Formula, Symmetry, System, Functional, Remark, Result
monoclinic Hg2SrO2Cl2, "P21/c, #14", "point defect Li_Hg, 4e Wyckoff site, (x, y, z) = (0.4, 0.67, 0.37)", r²SCAN with HSE06 band edges, -, unpaired electron number in the q = +2 state 1; unpaired electron number in the q = +1 state 0.00; unpaired electron number in the q = 0 state 1; unpaired electron number in the q = -1 state 0.00
cubic indium(III) oxide, -, Ge_In-W_In associate, r2SCAN, -, lowest total energy found for defects 5.08 Å apart minus that of the nearest pair in the +4 charge state 0.25 eV; lowest total energy found for defects 5.13 Å apart minus that of the nearest pair in the +4 charge state 0.26 eV
monoclinic Sc3Se4(100) surface, "C2/m, #12", "top layer a half-occupied layer of Sc, then 2 Se", r2SCAN, -, direction-averaged surface stress (tensile positive) -0.4 N/m
L12 Zn3Mn(110) surface, -, "top layer a half-occupied layer of MnZn, then 2 Zn", r2SCAN, -, direction-averaged surface stress (tensile positive) 1.7 N/m
monoclinic TaOI2, "C2/m, #12", "point defect V_I, 4i site at (0.13, 0, 0.07), in equilibrium with the host's decomposition products", r²SCAN+rVV10 with HSE06 band edges, further charges may be stable, defect formation energy E^f for a mid-gap Fermi level 1.20 eV
In0.633Bi0.367N, "P63mc, #186", chemically disordered alloy, r2SCAN, "The cell didn't keep the structure that is given, since its atoms moved up to 1.6 Å from their sites, so its values are those of a distorted form", enthalpy of formation 0.28 eV atom⁻¹
HfZrO4, Pc, "Sr on Hf's site next to Y on Hf's site, an ordered alloy", PBE0, the host may rearrange around Sr_Hf–Y_Hf(+2); the host may rearrange around Sr_Hf(+2), pair binding energy for Sr_Hf (q = +2) + Y_Hf (q = 0) -> (Sr_Hf-Y_Hf) (q = +2) (> 0 is attractive) 0.24 eV
monoclinic BaSi7N10, "Pc, #7", "point defect Mn_Si, position 2a, x/a = 0.42, y/b = 0.03, z/c = 0.34", r²SCAN with HSE06 band edges, further charges may be stable, "zero-phonon line (ZPL) for electron capture at q = 0 2.83 eV; structural relaxation energy after a defect of charge 0 captures an electron 1.04 eV; average phonon energy for electron capture in charge state 0 82 meV; lower bound to the Huang-Rhys S factor for electron capture at a centre in charge state 0 12.6; classical barrier for nonradiative electron capture in the 0 charge state 0.77 eV; Eem (radiative e⁻ capture, initial charge 0) 1.79 eV"
orthorhombic NbSbO4, "Pna21, #33", point defect H_i, DD-RSH-CAM, -, transition level ε(+/0) measured from the VBM 3.43 eV; transition level ε(+/0) measured down from the CBM 0.87 eV; transition level ε(0/-) measured from the VBM 3.87 eV; transition level ε(0/-) measured down from the CBM 0.43 eV
tetragonal MnTa5(001) surface, "P4/mmm, #123", "top layer a half-occupied layer of Mn, then Ta", r2SCAN, -, direction-averaged surface stress (tensile positive) 0.3 N/m
cubic Zn4B6O13, "I-43m, #217", "boron–zinc anti-site defect pair, charge: 0", r2SCAN, "ends as another defect, in which an exchanged atom lies far from the site that it was given", formation energy of a close antisite pair 3.36 eV
monoclinic hafnia, "P21/c, #14", In_Hf-Cu_i associate, HSE06, the host may rearrange around In_Hf–Cu_i(-2), metastable transition level ε(-/2-) measured from the VBM 4.76 eV; metastable transition level ε(-/2-) measured down from the CBM 0.93 eV
tetragonal Ta2TiO6(100) surface, "P42/mnm, #136", "top layer 3 O, then TiTa2", r2SCAN, -, magnetic moment within the atomic spheres of the uppermost Ti atoms 0.57 Bohr magnetons
monoclinic Cr3Se4(100) surface, "C2/m, #12", "top layer Cr, then Se", r2SCAN, -, surface energy per unit area 0.36 J m-2
SrZr0.625Sn0.375O3, "Pnma, #62", chemically disordered alloy, r2SCAN, -, average zirconium–oxygen nearest-neighbour (NN) separation 2.09 Å; average tin–oxygen nearest-neighbour (NN) separation 2.07 Å
orthorhombic BaTi2O5 (barium dititanate), "Pnma, #62", point defect Ba_i, r²SCAN with HSE06 band edges, further charges may be stable, unpaired electron number in the q = +2 state 0.00; unpaired electron number in the q = +1 state 1